compound  symmetry  functional  mean distance between the rhenium site and the 8 closest atoms [angstrom]
ReMoSe4  P21/m, no. 11  PBE+D3(BJ)  2.603